r2SCAN gives the recoil ejection of Ru from the surface of bare Ru(10-10) (kick 25° from the outward normal at a random open azimuth to the Ru atom, which has 8 Ru-Ru bonds to the surface and is outermost, 0.92 nm² cell at 0 K) an average Ru-Ru bond length to the surface before the kick of 2.63 angstrom, an initial Bader charge of the Ru recoil atom of -0.05 e and a mean Bader charge on the bonded Ru neighbors before the kick of -0.01 e.